Calculated properties

Crystal & Symmetry & System & Functional & Remark & Result \\
\hline
BaAu$_3$Ge & - & (100) surface slab, with a thickness of about 12 Å, orientation given in the ordered crystal's own axes & r2SCAN & - & D(E) averaged from about 0.2 eV below to about 0.2 eV above E$_F$ 0.361 states/eV per atom \\
BeTe & F-43m & Pd substituting for Be, 1 in 27 & PBEsol & doubtful: the moment doesn't fit the electron count, so bands are partly filled on this k-mesh & total spin magnetic moment of the cell 0.750 μB; maximum site-projected spin moment 0.201 μB \\
SrCaS$_2$O$_8$ & P$\bar{3}$m1, No. 164 & F on the O site (1-fold site), on 1 of 24 sublattice sites & HSE06 & doubtful & computed largest gap near E$_F$ 2.859 eV \\
GaAl5P4As2 & P3m1 & neutral Ga-on-P antisite (site 1 of 4), 36-atom cell & r²SCAN+D4 & doubtful: the moment doesn't fit the electron count, so bands are partly filled on this k-mesh & total spin magnetic moment of the cell 1.75 μB; maximum site-projected spin moment 0.301 μB \\